Simulation summary

The (2 1 0) face of Sc5Pt2In4 (Pbam, orthorhombic) was studied in DFT-r2SCAN, where its surface energy equals 1.39 J/m2.
Ga5As3Te3 (P31m, trigonal) was studied in G0W0 from r²SCAN (with r²SCAN's spin-orbit coupling added), where its minimum vertical band gap from one-shot GW with spin-orbit coupling equals 1.05 eV and its theoretical minimum direct gap minus fundamental gap from G0W0 with spin-orbit coupling equals 0.00 eV.
KAlTaO3F3 (I212121) was studied in DFT-r2SCAN, where its volumetric mass density equals 4.52 g cm⁻³, its E_compound − E_competing phases equals 44 meV per atom and its cohesive energy per atom equals 5.93 eV/atom.
ordered Zr0.8Ti0.2N (I4/m, tetragonal) was studied in DFT-r2SCAN, where its volumetric mass density equals 6.91 g cm⁻³, its E_compound − E_competing phases equals 49 meV per atom, its cohesive energy per atom equals 7.04 eV/atom and its density of states at the Fermi level equals 0.37 per eV per atom.
Within DFT-HSE06, AgAu3Sc4O8 (P63/mmc, hexagonal) is found to have a mean atomic volume of 13.8 Å3/atom.
Y11GeW12O48 (P1, triclinic) was studied in r²SCAN+U (remark: the magnetic order is undecided), where its magnetic moment per atom equals 0.01 Bohr magnetons per atom.
Within DFT-r2SCAN, RbRhTe2 (R-3m) is found to have a rigidity modulus of 25 GPa and an elastic modulus (E) of 62 GPa.
The (1 1 1) face of dicalcium stannate (Ca2SnO4) (Pbam, orthorhombic) was studied in G0W0 from r²SCAN, with the vacuum from r²SCAN, where its E_vac − E_VBM (G0W0, lowest-energy surface) equals 6.88 eV and its depth of the G0W0 conduction band minimum below the vacuum level at the most stable surface equals 1.70 eV.